We ran DFT (LDA) on Te_Br (next to 2 Ca and 1 Mn) in a sheet of MnCa2Br6 (site fraction 1/18) and found that its net μ_spin per cell is 14 μ_B and its max. atomic spin moment ms is 4.793 μ_B.
We ran DFT (LDA) on a (10-10)-oriented Al3CuY3Si2 surface [#189] (5.9 Å slab) and found that its work function φ is 3.32 eV.